Simulation summary

| Compound | Symmetry | Case | Theory | Remark | Result |
|---|---|---|---|---|---|
| orthorhombic ScZr2Au3Al3 | #38 | +1% isotropic strain within the (001) plane | LDA | - | V/N 17.9 Å³ per atom |
| KNaSr2Cl6 | R3 | -1.6% biaxial strain in the (10-10) plane | OFR2 | - | average electron effective mass 0.45 mₑ |
| orthorhombic Sn2Pb3Si3 | #38 | -1.5% isotropic strain within the (001) plane | r2SCAN | doubtful: the k-mesh, or the interpolation on it, may be too coarse | DOS within ~0.2 eV of EF 0.114 states/eV per atom |
| trigonal TiPt2SSe5 | #156 | - | rev-vdW-DF2 | - | ΔHf -0.63 eV atom⁻¹ |
| rocksalt yttrium monoselenide | #225 | -1.6% uniaxial deformation along [001] | PBEsol+SOC | - | DOS within ~0.2 eV of EF 0.504 states/eV per atom; average Fermi velocity 8.228 10⁵ m/s |
| tetragonal SrSc2HfO6 | #123 | - | MACE-MPA-0 (machine-learned potential) | - | lowest zone-center optical phonon frequency (negative if imaginary) -259.2 cm^-1 |
| Au2CoSn | Fm-3m | - | HSE06 | not the ground state; doubtful: it includes the strain energy of another functional's geometry | relative energy E_rel (reference: P4/mmm structure) -53.86 meV/atom |
| monoclinic ZrTiTe4 | #10 | +2% uniaxial deformation along [001] | HSE06+D3(BJ) | - | DOS within ~0.2 eV of EF 0.187 states/eV per atom |
| monoclinic Cs4MgCdGe2 | #12 | - | HSE06 | - | calculated VBM–CBM gap 0.69 eV |
| LiRhSi2O6 | R3 | - | HSE06 | - | calculated minimum direct band gap 4.637 eV; harmonic mean of the directional hole effective masses 3.172 mₑ |
| Cd5MgS5Te | P3m1 | - | HSE06 | - | V/N 26.5 Å³ per atom |
| monoclinic Ta5Pd | #12 | - | PET-OMAD-S (machine-learned potential) | without LO-TO splitting | ω_max(Γ) 180 cm^-1 |